Compound, Space group, Case, Method, True shear stress τ at γ = 21% [GPa], True shear stress τ at γ = 24.5% [GPa], True shear stress τ at γ = 28% [GPa], True shear stress τ at γ = 31.5% [GPa], True shear stress τ at γ = 35% [GPa]
InAs, F-43m, "in shear on (111) along [-1-12], other stresses relaxed", RPBE, 4.57, 5.07, 5.41, 5.47, 5.31